Calculated properties

| formula | space group | case | functional | remark | axial hyperfine parameter b of ⁹¹Zr (defined by A∥ = a + 2b) [MHz] |
|---|---|---|---|---|---|
| baddeleyite (ZrO₂) | - | complex of substitutional aluminum on the zirconium site and substitutional nitrogen on the oxygen site, charge +3, spin 1/2, on the O site with 3 Zr at a mean 2.09 Å, about C1 symmetry, nucleus: Zr with 7 O at 2.03 to 2.40 Å, 3.38 Å from the atom with the most spin | HSE06 | the isotropic part lacks core polarization | -1.08 |
| ordered Hf₀.₅Zr₀.₅O₂ | Pc | complex of substitutional lanthanum on the zirconium site and a hydrogen interstitial defect, polar orthorhombic phase, Hf and Zr in alternate (001) planes, charge -1, spin 1/2, about C1 symmetry, nucleus: Zr with 7 O at 2.08 to 2.21 Å, 3.29 Å from the atom with the most spin | DD-PBE0 on HSE06 geometries | hardly checked against measurements for such a metal; this charge is never the stable one; the orbital term is left out, and may be large; the isotropic part lacks core polarization | -4.12 |